First-principles data

TPSS run on C2GaHf3 (space group P63/mmc) finished: DOS within ~0.4 eV of E_F = 0.241 states/eV per atom